First-principles data

According to transition-state theory on r2SCAN+rVV10, the reaction O-H* + Si2Cl6 → O-SiCl3* + SiHCl3 on methylated a-SiO2 slab modeling SiOCH, bearing 2.8 Si-CH3 groups and 1.4 OH groups per nm² (1.45 nm² surface unit cell, gas-phase pressure of 10 Pa) (remark: this method missed its lab check on sticking probabilities; one patch of a glass that a learned potential made; the slab may have a lower form; with estimated vibrations) has a log10(r_net / s⁻¹) per site at 150 °C, competing reactions neglected of -14.8, a log10(r_net / s⁻¹) per site at 250 °C, competing reactions neglected of -12.4, a log10(r_net / s⁻¹) per site at 350 °C, competing reactions neglected of -10.7 and a log10(r_net / s⁻¹) per site at 450 °C, competing reactions neglected of -9.4. According to transition-state theory on ωB97M-V//r2SCAN+rVV10, the reaction N-H* + Hf(NMe2)4 → N-Hf(NMe2)3* + HNMe2 (Hf(NMe2)4 = tetrakis(dimethylamido)hafnium) at a full inhibitor layer of acetic acid (bound by AcOH + NH2* → C2H3O2* + NH3; 4.3 per nm²) on amorphous Si3N4 with 4.3 NH2 and 4.3 NH per nm² (1.16 nm² cell, gas at 10 Pa) (remark: not checked against measurements; its edge-sharing tetrahedra may be unusually reactive; one patch of a glass that a learned potential made; the slab has a lower form; with estimated vibrations) has a log10(r_net / s⁻¹) per site at 150 °C, competing reactions neglected of -11.2, a log10(r_net / s⁻¹) per site at 250 °C, competing reactions neglected of -10.2 and a log10(r_net / s⁻¹) per site at 350 °C, competing reactions neglected of -9.6.